Calculated properties

The iron–hydrogen complex (Fe_Ga–H_i) in wurtzite gallium nitride (charge 0, spin 2, about Cs symmetry, nucleus: Ga with 4 N at 1.94 to 1.96 Å, 2.93 Å from the atom with the most spin, mean of 2 alike) was studied in PBEsol on HSE06 geometries (remark: the isotropic part lacks core polarization), where its ⁶⁹Ga isotropic hyperfine coupling equals 10.9 MHz and its axial hyperfine coupling constant b of ⁶⁹Ga (with A∥ = a + 2b) equals 1.09 MHz. Within PBEsol on HSE06 geometries, Ge on Ga's site next to a vacancy of Ga in β-Ga2O3 (C2/m) (charge 0, spin 1, on the Ga site with 4 O at a mean 1.84 Å and the Ga site with 4 O at a mean 1.84 Å, about C2h symmetry, nucleus: Ga with 4 O at 1.83 to 1.88 Å, 3.25 Å from the atom with the most spin, mean of 4 alike) (remark: the isotropic part lacks core polarization) is found to have a ⁶⁹Ga isotropic hyperfine coupling of -2.48 MHz and an axial hyperfine coupling constant b of ⁶⁹Ga (with A∥ = a + 2b) of 0.19 MHz.